Calculations on CuAg5Sn2Sb2 (Pm) with DFT-PBEsol yield a DOS near EF (about ±0.4 eV) of 0.378 states/eV per atom, a largest normal-mode wavenumber at the simulation cell's Brillouin-zone center of 164.7 1/cm and an enthalpy of mixing ΔH_mix from the P21/m end members Ag3SnSb and Cu3SnSb of 5.796 meV atom⁻¹. With MS0, we obtain for the Pt_Cu defect (site 1 of 3) in AuCu6Sn5 (P-6m2) (1-in-18 replacement) (remark: doubtful: it includes the strain energy of another functional's geometry) a substitutional energy of -1.24 eV. Calculations on YTi3O6 (R3) with DFT (r2SCAN) yield a longitudinal wave speed cL in a polycrystal of 7.750 km s⁻¹, an aggregate shear-wave velocity VS of 3.776 km s⁻¹ and a θD from elastic constants of 564.2 K. With r2SCAN+D3(BJ), we obtain for a sheet of PtTe2 (P6_3mc) (1-layer) an electron affinity of 4.08 eV. With Hartree-Fock, we obtain for In substituting for Hg in Mg3HgTe4 (P-43m) (1 in 4) a highest spin moment of any atom of 0.300 Bohr magnetons. With DFT (LDA), we obtain for the neutral Ti_Mo defect (site 2 of 2) in Ti2SiMoC4 (P3m1) (calculated in a cell of 48 atoms) a DOS near EF (about ±0.4 eV) of 0.388 states/eV per atom. Calculations on the (1 0 0) facet of Ca2HfO4 (Pbam) (film 14.2 angstroms in thickness) with DFT (r2SCAN) yield an IP of 5.87 eV. Calculations on the neutral Ca_Pd defect (next to 8 Ca and 6 Pd) in Ca5Pd4Au (P4/mmm) (pure-element reservoirs, 40-atom supercell) with BEEF-vdW (remark: doubtful: it includes the strain energy of another functional's geometry) yield a formation energy of 2.66 eV.